Simulation summary

C4 Hf1 Zr3 (C2/m), +3% biaxial strain in the (010) plane by SCAN => average DOS within approximately ±0.2 eV of the Fermi level 0.132 states/eV per atom
As2 O1 Sr4 (I4/mmm) by r2SCAN+rVV10 (remark: doubtful: it includes the strain energy of another functional's geometry) => formation enthalpy -1.89 eV/atom
Co1 Mn1 Pd1 Pt5 (Pmm2) by GGA-PBEsol => volume per atom 14.2 Å³/atom
Al4 Ni1 (R-3m) by DFT-LDA => volume per atom 14.2 Å³/atom